First-principles data

| Compound | Case | Method | Remark | ⟨Z*⟩ of Cd [e] | ⟨Z*⟩ of Hf [e] | ⟨Z*⟩ of O [e] |
|---|---|---|---|---|---|---|
| Cd-doped, O-deficient tetragonal HfO₂ (P42/nmc) with Cd on 6.25% of cation sites and compensating vacancies on 3.12% of O sites | cell and ions relaxed to zero stress, single Hf₃₀Cd₂O₆₂ SQS cell | r²SCAN+rVV10 | the tetragonal cell is distorted, and is tetragonal only on average | 2.58 | 5.18 | -2.59 |